First-principles data

TASK run on triclinic Fe2MgP2O8 in P1, neutral Mg interstitial (Mg_i), periodic cell with 26 atoms finished: total magnetic moment per cell = 14 μ_B, largest local spin magnetic moment μ_spin = 3.688 μ_B
r²SCAN+rVV10 run on orthorhombic CoAuNa2O4 in Amm2, F dopant on an O site (FO) (5-fold site), 1 out of 16 (remark: not the ground state) finished: total magnetic moment per cell = 9 μ_B, largest local spin magnetic moment μ_spin = 2.475 μ_B
BEEF-vdW run on hexagonal GdCsS2 in P63/mmc, neutral Cs vacancy defect (VCs), periodic cell with 32 atoms finished: total magnetic moment per cell = 55 μ_B, largest local spin magnetic moment μ_spin = 6.745 μ_B
mBJ run on cubic TlNaCs2F6 in Fm-3m, Au dopant on a Tl site (AuTl), 1 out of 4 finished: total magnetic moment per cell = 2 μ_B, largest local spin magnetic moment μ_spin = 1.073 μ_B
mBEEF run on triclinic Cd6S4SeTe in P1, Mn dopant on a Cd site (MnCd) (next to 2 S, 1 Se and 1 Te), 1 out of 12 finished: total magnetic moment per cell = 5.001 μ_B, largest local spin magnetic moment μ_spin = 4.431 μ_B
PBEsol run on cubic titanium orthosilicate in F-43m, vanadium dopant on a Si site, 1 out of 4 finished: total magnetic moment per cell = 0.999 μ_B, largest local spin magnetic moment μ_spin = 0.708 μ_B
r²SCAN+D3(BJ) run on melilite-type Y2Be2SiO7, neutral Y interstitial (Y_i), periodic cell with 48 atoms finished: total magnetic moment per cell = 1 μ_B, largest local spin magnetic moment μ_spin = 0.263 μ_B
r²SCAN+rVV10 run on 2H-CuScO2, Fe dopant on a Cu site (FeCu), 1 out of 8 finished: total magnetic moment per cell = 3 μ_B, largest local spin magnetic moment μ_spin = 2.796 μ_B
r2SCAN run on trigonal Ga2MnV3C2 in P3m1, neutral Mn vacancy defect (Va_Mn), periodic cell with 32 atoms (remark: doubtful) finished: total magnetic moment per cell = 7.998 μ_B
r²SCAN+D4 run on monoclinic In4S3Se3 in Cm, neutral In vacancy defect (VIn) (site 3 of 4), periodic cell with 30 atoms finished: total magnetic moment per cell = 1 μ_B, largest local spin magnetic moment μ_spin = 0.382 μ_B
OFR2 run on cubic copper(I) tetracyanoborate in P-43m, W dopant on a Cu site (WCu), 1 out of 4 finished: total magnetic moment per cell = 1 μ_B, largest local spin magnetic moment μ_spin = 0.264 μ_B
r2SCAN run on orthorhombic ReCs3O4 in Imm2, F dopant on an O site (FO) (5-fold site), 1 out of 16 finished: total magnetic moment per cell = 1 μ_B, largest local spin magnetic moment μ_spin = 0.428 μ_B
PBEsol+U run on monoclinic strontium dialuminate in C2/c, Mn dopant on an Al site (MnAl) (site 1 of 2), 1 out of 8 finished: total magnetic moment per cell = 4 μ_B, largest local spin magnetic moment μ_spin = 3.802 μ_B
PBEsol+U run on monoclinic MnBa2O3 in C2/c, F dopant on an O site (FO) (site 2 of 4), 1 out of 12 (remark: not the ground state) finished: total magnetic moment per cell = 19 μ_B, largest local spin magnetic moment μ_spin = 4.463 μ_B
PBEsol run on rhombohedral strontium hafnium oxide in R-3c, neutral antisite Sr on the Hf sublattice (SrHf), periodic cell with 40 atoms finished: total magnetic moment per cell = 1.991 μ_B, largest local spin magnetic moment μ_spin = 0.223 μ_B
PBEsol run on perovskite lanthanum yttriate, Ca dopant on an Y site (CaY), 1 out of 8 finished: total magnetic moment per cell = 0.943 μ_B, largest local spin magnetic moment μ_spin = 0.067 μ_B
HSE06 run on orthorhombic NiPdPtFe9 in Amm2, neutral H interstitial (H_i), periodic cell with 24 atoms finished: total magnetic moment per cell = 56.73 μ_B, largest local spin magnetic moment μ_spin = 3.257 μ_B
TASK run on SrSc2O4 in Cmcm, neutral Sc vacancy, 42-atom cell finished: total magnetic moment per cell = 3 μ_B, largest local spin magnetic moment μ_spin = 0.749 μ_B
MS1 run on rhombohedral SnSb2Te4 in R-3m, Pt dopant on a Sn site (PtSn), 1 out of 4 (remark: doubtful) finished: total magnetic moment per cell = 0.017 μ_B, largest local spin magnetic moment μ_spin = 0.003 μ_B
r²SCAN+D3(BJ) run on orthorhombic Ca3SiO in Imma, Hf dopant on a Ca site (HfCa) (10-fold site), 1 out of 18 (remark: doubtful: the moment doesn't fit the electron count, so bands are partly filled on this k-mesh) finished: total magnetic moment per cell = 0.519 μ_B, largest local spin magnetic moment μ_spin = 0.149 μ_B
PBEsol run on cubic ZrSr2GeO6 in Fm-3m, Al dopant on a Ge site (AlGe), 1 out of 4 (remark: doubtful) finished: total magnetic moment per cell = 0.282 μ_B, largest local spin magnetic moment μ_spin = 0.024 μ_B
r2SCAN run on trigonal IrBaSbO6 in P312, neutral H interstitial (H_i), periodic cell with 27 atoms finished: total magnetic moment per cell = 5 μ_B, largest local spin magnetic moment μ_spin = 0.929 μ_B
PBEsol run on monoclinic In2GeSiO7 in Cm, Pb dopant on an In site (PbIn), 1 out of 6 finished: total magnetic moment per cell = 0.926 μ_B, largest local spin magnetic moment μ_spin = 0.171 μ_B
r2SCAN run on tetragonal Ag6GeSO8 in I41/amd, W dopant on an Ag site (WAg) (5-fold site), 1 out of 12 (remark: doubtful: the moment doesn't fit the electron count, so bands are partly filled on this k-mesh) finished: total magnetic moment per cell = 1.148 μ_B, largest local spin magnetic moment μ_spin = 0.392 μ_B